DFT results

[DFT-PBEsol] CaCo2Sn2(100) surface (#139), 4.2 Å film: surface energy = 1.04 J/m^2
[HSE06+D3(BJ)] ScIBr (#11): cell volume per atom = 27.7 A^3/atom
[mBEEF] Sc4Rh7Ge6 (Im-3m), Bi substituting for Ge, 8.33% Bi: density of states within about 0.4 eV of the Fermi energy = 0.396 states/eV per atom
[r2SCAN+D3(BJ)] ordered Ga0.5Al0.25In0.25Te0.25Se0.25S0.5 (#8) (remark: doubtful: it includes the strain energy of another functional's geometry): excess enthalpy over a mechanical mixture of P3m1 Ga2AlInSe2S2 and P3m1 Ga2AlInTe2S2 = 1.851 meV per atom